Crystal; Symmetry; System; Functional; Remark; Result; measured
Ta4Mo2C3 (tantalum molybdenum carbide); P3m1; -; r2SCAN; doubtful: the average over energy may be far from the value at the Fermi level itself, and can even change the other way; density of states within about 0.2 eV of the Fermi level 0.329 states/eV per atom; -
C3H9IGe; P21/m; -; LDA; -; calculated smallest direct gap 3.837 eV; -
Y2CoCrO6; R-3; -; PBEsol; -; "lattice constant a 5.366 Å; lattice constant c 12.37 Å; density 6.213 g/cm³; mean distance to the nearest neighbour 1.966 Å"; -
La-Li-Au compound LaLi2Au3; P4/mmm; -; HSEsol; -; density of states within about 0.2 eV of the Fermi level 0.387 states/eV per atom; -
Na2LaInSe4 (sodium lanthanum indium selenide); P2/m; -; PET-MAD-S 1.6 (machine-learned potential); -; volume 26.3 Å³/atom; -
Nb2W4C3N3; P3m1; -; r2SCAN+D3(BJ)-ATM+SOC; -; energy of formation -0.47 eV/atom; -
TiMoAs2 (titanium molybdenum arsenide); Pmc21; -; r2SCAN; -; "lattice constant a 3.426 Å; lattice constant b 6.404 Å; lattice constant c 6.101 Å; density 7.285 g/cm³; mean distance to the nearest neighbour 2.510 Å; shortest distance from Ti to its first shell of neighbours 2.500 Å"; -
C10H22Cl4Se2Sn; C2/c; at 1 GPa; HSE06+D3; doubtful; mean electron mass 4.30 m_e; -
Zr4SnS10 (zirconium tin sulfide); C2/m; -; rev-vdW-DF2; -; hole mass (harmonic mean over directions) 0.719 m_e; -
ScSb; P63/mmc; started as NiAs type; HISS; -; calculated band gap 0.00 eV; -
NdGaO3 (neodymium gallium oxide); Pnma; +3% isotropic strain within the (001) plane; LAK; doubtful; calculated band gap 2.33 eV; unstrained NdGaO3 (Pnma): band gap = 3.8 eV (single crystal)
N-Nb2O5; C2/m; +3% isotropic strain within the (100) plane; optB86b-vdW; -; hole mass (harmonic mean over directions) 8.840 m_e; -